DFT results

| Formula | Space group | System | Method | Surface energy σ [J/m^2] |
|---|---|---|---|---|
| CaAu2Zn3 | P6/mmm | (11-20) surface | DFT (r2SCAN) | 1.01 |